Calculated properties

At the LDA level, C6H7NO3 [P2_1/m] (remark: doubtful: it includes the strain energy of another functional's geometry) shows an enthalpy of formation of -0.40 eV atom⁻¹.
At the PBEsol level, IrCu [Pm-3m] shows an enthalpy of formation of 0.32 eV atom⁻¹.
According to RPA@PBEsol, Ni3Bi [I4/mmm] (remark: doubtful: it includes the strain energy of another functional's geometry) has an enthalpy of formation of 0.13 eV atom⁻¹.
At the PET-OMat-S (machine-learned potential) level, BaCdIrZn6 [P3m1] shows an enthalpy of formation of -0.04 eV atom⁻¹.
According to PBEsol, Be2Zn2STe3 [R3m] has an enthalpy of formation of -0.47 eV atom⁻¹.
According to LDA, Ba2Sc2O5 [P4/mmm] (remark: doubtful: it includes the strain energy of another functional's geometry) has an enthalpy of formation of -3.45 eV atom⁻¹.
At the MACE-MPA-0 (machine-learned potential) level, Sr3Nb2TiO9 [P-3m1] shows an enthalpy of formation of -3.05 eV atom⁻¹.
According to PBEsol, YAsS [Pnma] has an enthalpy of formation of -1.67 eV atom⁻¹.
At the PET-OMAD-S (machine-learned potential) level, Ta3W2Al6 [Cmmm] shows an enthalpy of formation of -0.09 eV atom⁻¹.
At the PBEsol level, In7PAs4Sb2 [R3m] shows an enthalpy of formation of -0.14 eV atom⁻¹.
At the RPA@r2SCAN level, Sc2SiS [R-3m] shows an enthalpy of formation of -1.38 eV atom⁻¹.
At the LDA level, SbPTe3 [C2/m] (remark: doubtful: it includes the strain energy of another functional's geometry) shows an enthalpy of formation of 0.06 eV atom⁻¹.
At the PBEsol level, NaMoGa2F6 [Fm-3m] shows an enthalpy of formation of -1.98 eV atom⁻¹.
According to PBEsol, Ta4TiNbFe2 [P4/mmm] has an enthalpy of formation of -0.08 eV atom⁻¹.
At the SevenNet-0 (machine-learned potential) level, Cs2NaNbOBr5 [I4mm] shows an enthalpy of formation of -1.69 eV atom⁻¹.
According to PBEsol, AgCuZnSiS4 [I-4] has an enthalpy of formation of -0.53 eV atom⁻¹.
At the r²SCAN level, Ba7FeBi2O2 [I4/mmm] (remark: doubtful) shows an enthalpy of formation of -1.30 eV atom⁻¹.
According to PBEsol, NbTiSe4 [Cmmm] has an enthalpy of formation of -0.83 eV atom⁻¹.
According to rSCAN, Ge2H12Al2N2 [P21/c] (remark: doubtful: it includes the strain energy of another functional's geometry) has an enthalpy of formation of -0.14 eV atom⁻¹.
At the r²SCAN level, ZrW2AlC4 [C2/m] shows an enthalpy of formation of -0.21 eV atom⁻¹.
According to RPA@PBEsol, RuPd5 [C2/m] (remark: doubtful: it includes the strain energy of another functional's geometry) has an enthalpy of formation of 0.08 eV atom⁻¹.
According to r²SCAN, Rb2TiH5 [P4/mmm] has an enthalpy of formation of -0.22 eV atom⁻¹.
At the HSE06 level, GaAl3P2Sb2 [Amm2] shows an enthalpy of formation of -0.40 eV atom⁻¹.
According to PBEsol, BaMoV2O8 [P-3m1] (remark: doubtful) has an enthalpy of formation of -2.43 eV atom⁻¹.